Computed values

compound & case & method & remark & result \\
\hline
clean Si(001)-2×1 & band of the Si-H stretch of SiH bonded to C and two Cl (one mode per cell) at the reacting site after the step SiH2Cl2(g) → SiHCl2* + H* (at the two atoms of one dimer (bare Si and bare C)), 2.4 nm² cell & rev-vdW-DF2 & not checked against measurements; the product may have lower forms & IR intensity per cell from the dynamic dipole normal to the surface 0.4 km/mol \\
hydroxylated alpha-Al₂O₃ (0001) carrying 15.3 × 10¹⁴ bridging OH/cm² & band of the torsion of OH bonded to Mo (mixed with the bend of OH bonded to two Al; one mode per cell) at the reacting site after the step O-MoF5* + H2O → O-MoF4(OH)* + HF (earlier: MoF6 binds at O-H and loses F as HF), 1.4 nm² cell & GGA-PBEsol & not checked against measurements; the product may have lower forms; less sure, as it couples to atoms that were held; rough, from few k-points & in-plane infrared intensity I_x + I_y per cell 64 km/mol \\